PBEsol ΔSCF on r²SCAN+rVV10 geometries gives a B atom (bonded to 4 H and B; 1.5 Å above the adsorbate-free surface's top heavy atom) of intact adsorbed B2H6 on pristine monoclinic HfO2(001) (adsorbed at an areal density of 0.95/nm²) (remark: its lab check passed, but had no case like this; the surface is metastable, as it has a lower form; at best metastable, as a reacted form is lower; a bond of the surface opens) a binding energy Eb of the boron 1s level with respect to the vacuum level of the surface without adsorbates (calibrated to one measured line) of 196.85 eV. r²SCAN with HSE06 band edges predicts that tantalum-site manganese in ferroelectric LiTaO3 (remark: less sure for a partly filled d or f shell; a charge may not be stable; the host's gap is unsure; this method missed its lab check) has a transition level ε(+2/+1) measured from the VBM of 0.95 eV, a transition level ε(+2/+1) measured down from the CBM of 4.48 eV, a transition level ε(+1/0) measured from the VBM of 1.15 eV, a transition level ε(+1/0) measured down from the CBM of 4.29 eV, a transition level ε(0/-1) measured from the VBM of 1.28 eV and a transition level ε(0/-1) measured down from the CBM of 4.16 eV.